Within rev-vdW-DF2, Si-terminated PtSi(011) slab (axes b < a < c) carrying adsorbed CH3F is found to have a d_C–H of the adsorbed species of 1.10 Å and a d_C–F of the adsorbed species of 1.41 Å.